First-principles data

[harmonic transition-state theory on RPBE//rev-vdW-DF2] reaction Ru(C2H5)Cp(CO)* → RuCp(CO)* + C2H5* on Ru(10-11) (remark: a bond is so stretched that an adsorbate may be little more than its pieces; the barrier may be far too high, as the path may not begin at the reactant's lowest pose; the path may not begin at the reactant's pose): log10 of the forward rate constant in s⁻¹ (200 °C) = -0.1, log10 of the forward rate constant in s⁻¹ (300 °C) = 1.9, log10 of the forward rate constant in s⁻¹ (400 °C) = 3.4
[harmonic transition-state theory on r2SCAN+rVV10//rev-vdW-DF2] surface reaction *HF → *F + *H on the Mo(110) surface already carrying 7.1 fluorine atoms per nm², 1.12 nm² cell (remark: the same calculation in rev-vdW-DF2 missed its lab check on clean surfaces' barriers; the layer rearranges into a higher form than its reference, and a lower one may exist; an adsorbed state may be short-lived): log10 of the forward rate constant in s⁻¹ (200 °C) = 9.0, log10 of the forward rate constant in s⁻¹ (300 °C) = 9.7, log10 of the forward rate constant in s⁻¹ (400 °C) = 10.3